Simulation summary

Within RPBE, an As• site back-bonded to two Ga and one As, near the interface of Al2O3 grown on As-terminated GaAs(001) (1.6 Å into the GaAs from interface 2, the lower As-terminated (001) face of GaAs against Al2O3, total charge 0, reaction: As• + NH3 → As-NH2 + H) (remark: one path at one site in one model; the released atom ends up bonded, not free; an end point may not be fully relaxed; the bonds that change differ from those named; more than one step, with one saddle converged; the path dips below its start; the reactants have a lower arrangement; not checked against measurements) is found to have a forward barrier of 0.21 eV.